DFT results

- MgGa2GeN4 (space group I-42m), interstitial F: the study of a defect (r2SCAN, against HSE06's band edges, with one trapped carrier's self-interaction removed) defect formation energy (DFE) with E<sub>F</sub> at the center of the band gap, under defect-favoring growth conditions 5.28 eV, F_i formation energy (E<sub>F</sub> at midgap, elemental F reference) -0.07 eV
- lead zirconate (space group No. 55), interstitial S atom: the study of a defect (r2SCAN, against HSE06's band edges) defect formation energy (DFE) with E<sub>F</sub> at the center of the band gap, under defect-favoring growth conditions 3.64 eV, interstitial formation energy at mid-gap (elemental reference) 2.69 eV